Computed values

| Crystal | Symmetry | Case | Method | Calculated widest DOS gap near the Fermi level EF [eV] | Calculated energy separation between the highest filled and lowest empty states [eV] |
|---|---|---|---|---|---|
| ordered Ga₀.₃₇₅Al₀.₆₂₅N | Pm, #6 | point defect Mg_Al (site 3 of 4), 1/10 substitution | HSEsol | 4.244 | 0.000 |